{"compound": "ZrPtS4", "system": "two-dimensional (2D) nanosheet, +2% uniaxial strain in its plane, at right angles to a shortest lattice vector", "method": "PBE", "computed band gap [eV]": 0.90}
{"compound": "HfZrO4", "space_group": "Cmmm, No. 65", "method": "SevenNet-0 (machine-learned potential)", "energy relative to the Pban structure [meV/atom]": -15.35}
{"compound": "Zn2STe", "space_group": "P3m1, No. 156", "method": "Stillinger-Weber (force field)", "remark": "without LO-TO splitting", "highest zone-center phonon [cm-1]": 419}
{"compound": "YSc3InN5", "space_group": "Cm, No. 8", "system": "+3.6% uniaxial strain along [010]", "method": "LDA", "remark": "doubtful", "energy relative to the unstrained cell [meV/atom]": 15.81}